Formula, Symmetry, Theory, Magnetic moment [Bohr magnetons per atom]
Ge3 H2 Sr3, No. 12, r2SCAN+rVV10, 0.00